optB88-vdW predicts that Mo2Se3Te in P3m1 (P3m1 ordering, 24% unlike pairs) (remark: doubtful: it includes the strain energy of another functional's geometry) has an energy relative to the P3m1 order with 6% unlike pairs of -0.025 meV/atom.